Simulation summary

Task: estimate the PBE0-D3(BJ)/SMD//B3LYP-D4 with 12 explicit outer waters result for the aqueous equilibrium [Ru(H2O)6]³⁺ + C3H5NO2S²⁻ ⇌ [Ru(C3H5NO2S)(H2O)3]⁺ + 3 H2O (ligand, in any protonation state: L-cysteinate) (remark: the same calculation in ωB97M-V/SMD missed its lab check; the method's mean absolute error on like measurements is 2.2 log units).
Answer: binding constant expressed as log10 K at 25 °C 32.3

Q: What does LC-ωPBE-D3(BJ)/SMD//B3LYP-D4 with no outer waters give for the reaction [Hg(H<sub>2</sub>O)<sub>6</sub>]²⁺ + C<sub>2</sub>H<sub>3</sub>O<sub>2</sub>⁻ ⇌ [Hg(C<sub>2</sub>H<sub>3</sub>O<sub>2</sub>)(H<sub>2</sub>O)<sub>3</sub>]⁺ + 3 H<sub>2</sub>O in aqueous solution (ligand, in any protonation state: acetate) (remark: the same calculation in ωB97M-V/SMD missed its lab check; the method's mean absolute error on like measurements is 8.8 log units)?
A: The binding constant expressed as log10 K at 25 °C is 11.4.

Task: estimate the ωB97M-V/SMD//B3LYP-D4 with no outer waters result for [Fe(H<sub>2</sub>O)<sub>6</sub>]³⁺(aq) + C<sub>2</sub>H<sub>3</sub>N<sub>3</sub>(aq) ⇌ [Fe(C<sub>2</sub>H<sub>3</sub>N<sub>3</sub>)(H<sub>2</sub>O)<sub>5</sub>]³⁺(aq) + H<sub>2</sub>O (ligand, in any protonation state: 1,2,4-triazole) (remark: this method missed its lab check; the method's mean absolute error on like measurements is 8.1 log units).
Answer: binding constant expressed as log10 K at 25 °C 1.6 and ΔG°_rxn(25 °C) -9.0 kJ/mol

Task: estimate the ωB97M-V/SMD//B3LYP-D4 with no outer waters result for the aqueous equilibrium [CoF2(H2O)4] + F⁻ ⇌ [CoF3(H2O)2]⁻ + 2 H2O (remark: this method missed its lab check; the method's mean absolute error on like measurements is 8.1 log units).
Answer: binding constant expressed as log10 K at 25 °C 10.2 and ΔG°_rxn(25 °C) -58.2 kJ/mol

Q: What does r2SCAN-D4/SMD//B3LYP-D4 with no outer waters give for the binding of H<sub>3</sub>SiO<sub>4</sub>⁻ to [Ni(H<sub>3</sub>SiO<sub>4</sub>)(H<sub>2</sub>O)<sub>5</sub>]⁺ in water to form [Ni(H<sub>3</sub>SiO<sub>4</sub>)<sub>2</sub>(H<sub>2</sub>O)<sub>4</sub>] and H<sub>2</sub>O (ligand, in any protonation state: silicate) (remark: the same calculation in ωB97M-V/SMD missed its lab check; the method's mean absolute error on like measurements is 8.8 log units)?
A: The binding constant expressed as log10 K at 25 °C is 8.2.

Q: What does ωB97M-V/SMD//B3LYP-D4 with 12 explicit outer waters give for ZrF<sub>4</sub>(H<sub>2</sub>O)<sub>4</sub>(aq) + F⁻ = ZrF<sub>5</sub>(H<sub>2</sub>O)⁻ + 3 H<sub>2</sub>O (remark: this method missed its lab check; the method's mean absolute error on like measurements is 1.8 log units)?
A: The binding constant expressed as log10 K at 25 °C is 3.0 and the ΔG°_rxn(25 °C) is -17.2 kJ/mol.

Task: estimate the LC-ωPBE-D3(BJ)/SMD//B3LYP-D4 with no outer waters result for the aqueous equilibrium [Fe(CN)3(H2O)3]⁻ + CN⁻ ⇌ [Fe(CN)4(H2O)2]²⁻ + H2O (ligand, in any protonation state: cyanide) (remark: the same calculation in ωB97M-V/SMD missed its lab check; the method's mean absolute error on like measurements is 8.8 log units; a species may have a lower form).
Answer: binding constant expressed as log10 K at 25 °C 12.3

Task: estimate the ωB97M-V/SMD//B3LYP-D4 with no outer waters result for [In(NH<sub>3</sub>)<sub>5</sub>(H<sub>2</sub>O)]³⁺(aq) + NH<sub>3</sub>(aq) ⇌ [In(NH<sub>3</sub>)<sub>6</sub>]³⁺(aq) + H<sub>2</sub>O (remark: this method missed its lab check; the method's mean absolute error on like measurements is 8.1 log units).
Answer: binding constant expressed as log10 K at 25 °C 4.3 and ΔG°_rxn(25 °C) -24.3 kJ/mol

Task: estimate the ωB97M-V/SMD//B3LYP-D4 with 12 explicit outer waters result for the aqueous equilibrium [Al(H2O)6]³⁺ + C6H5O7³⁻ ⇌ [Al(C6H5O7)(H2O)3] + 3 H2O (ligand, in any protonation state: citrate) (remark: this method missed its lab check; the method's mean absolute error on like measurements is 1.8 log units).
Answer: binding constant expressed as log10 K at 25 °C 14.0 and ΔG°_rxn(25 °C) -80.2 kJ/mol

Q: What does r2SCAN-D4/SMD//B3LYP-D4 with no outer waters give for [Pd(H<sub>2</sub>O)<sub>4</sub>]²⁺ + C<sub>2</sub>H<sub>7</sub>NO = [Pd(C<sub>2</sub>H<sub>7</sub>NO)(H<sub>2</sub>O)<sub>2</sub>]²⁺ + 2 H<sub>2</sub>O (aqueous) (ligand, in any protonation state: ethanolamine) (remark: the same calculation in ωB97M-V/SMD missed its lab check; the method's mean absolute error on like measurements is 8.8 log units)?
A: The binding constant expressed as log10 K at 25 °C is 18.1.

Q: What does PBE0-D3(BJ)/SMD//B3LYP-D4 with no outer waters give for the aqueous equilibrium [NbF5(H2O)2] + F⁻ ⇌ [NbF6]⁻ + 2 H2O (remark: the same calculation in ωB97M-V/SMD missed its lab check; the method's mean absolute error on like measurements is 8.8 log units)?
A: The binding constant expressed as log10 K at 25 °C is 27.7.

Q: What does r2SCAN-D4/SMD//B3LYP-D4 with 12 explicit outer waters give for the reaction [Pb(NO<sub>3</sub>)(H<sub>2</sub>O)<sub>4</sub>]⁺ + NO<sub>3</sub>⁻ ⇌ [Pb(NO<sub>3</sub>)<sub>2</sub>(H<sub>2</sub>O)<sub>2</sub>] + 2 H<sub>2</sub>O in aqueous solution (ligand, in any protonation state: nitrate) (remark: the same calculation in ωB97M-V/SMD missed its lab check; the method's mean absolute error on like measurements is 1.9 log units)?
A: The binding constant expressed as log10 K at 25 °C is 2.3.

Task: estimate the PBE0-D3(BJ)/SMD//B3LYP-D4 with 12 explicit outer waters result for the conversion of aqueous [Ru(H<sub>2</sub>O)<sub>6</sub>]²⁺ to [Ru(C<sub>3</sub>H<sub>4</sub>N<sub>2</sub>)(OH)(H<sub>2</sub>O)<sub>4</sub>]⁺ by uptake of C<sub>3</sub>H<sub>3</sub>N<sub>2</sub>⁻ and loss of H<sub>2</sub>O (ligand, in any protonation state: imidazole) (remark: the same calculation in ωB97M-V/SMD missed its lab check; the method's mean absolute error on like measurements is 2.2 log units; a structure keeps a stray imaginary mode).
Answer: binding constant expressed as log10 K at 25 °C 19.3

Q: What does r2SCAN-D4/SMD//B3LYP-D4 with 12 explicit outer waters give for the reaction [Zn(HO<sub>2</sub>)<sub>2</sub>(H<sub>2</sub>O)<sub>3</sub>] + HO<sub>2</sub>⁻ ⇌ [Zn(HO<sub>2</sub>)<sub>3</sub>(H<sub>2</sub>O)<sub>2</sub>]⁻ + H<sub>2</sub>O in aqueous solution (ligand, in any protonation state: peroxide) (remark: the same calculation in ωB97M-V/SMD missed its lab check; the method's mean absolute error on like measurements is 1.9 log units)?
A: The binding constant expressed as log10 K at 25 °C is -1.7.

Q: What does r2SCAN-D4/SMD//B3LYP-D4 with no outer waters give for the binding of C<sub>2</sub>H<sub>3</sub>O<sub>2</sub>⁻ to [Zn(C<sub>2</sub>H<sub>3</sub>O<sub>2</sub>)(H<sub>2</sub>O)<sub>5</sub>]⁺ in water to form [Zn(C<sub>2</sub>H<sub>3</sub>O<sub>2</sub>)<sub>2</sub>(H<sub>2</sub>O)<sub>4</sub>] and H<sub>2</sub>O (ligand, in any protonation state: acetate) (remark: the same calculation in ωB97M-V/SMD missed its lab check; the method's mean absolute error on like measurements is 8.8 log units)?
A: The binding constant expressed as log10 K at 25 °C is 5.9.

Task: estimate the LC-ωPBE-D3(BJ)/SMD//B3LYP-D4 with no outer waters result for the reaction [In(H<sub>2</sub>O)<sub>6</sub>]³⁺ + CH<sub>3</sub>S⁻ ⇌ [In(CH<sub>3</sub>S)(H<sub>2</sub>O)<sub>5</sub>]²⁺ + H<sub>2</sub>O in aqueous solution (ligand, in any protonation state: methanethiolate) (remark: the same calculation in ωB97M-V/SMD missed its lab check; the method's mean absolute error on like measurements is 8.8 log units).
Answer: binding constant expressed as log10 K at 25 °C 26.2